DFT results

Within DFT-r2SCAN, Cs2PbGeCl6 in Fm-3m (remark: doubtful: it includes the strain energy of another functional's geometry) is found to have an energy of mixing from CsGeCl3 and CsPbCl3 in the R3m structure of 12.83 meV/atom.